HSE06 on r2SCAN geometries predicts that S-doped InAlP2 (P4̅m2), 6.25% S_P, 1.4×10²¹ cm⁻³ (ordered alloy, neutral dopants in a periodic supercell, undoped r2SCAN lattice parameters, without SOC) (remark: this method missed its lab check; the sampled k-points may miss some valleys) has an optical m* for n-type carriers of 0.423 m0 and an unscreened plasma frequency of 2.11 eV.
r2SCAN predicts that arsenic-doped diamond (Fd-3m, 3.12% of C sites substituted, 5.5×10²¹ cm⁻³) (non-SOC calculation, ordered array of neutral impurities, host at its undoped r2SCAN lattice constants) (remark: the same calculation in HSE06 missed its lab check) has an optical m* for n-type carriers of 0.492 m0 and an unscreened plasma frequency of 3.94 eV.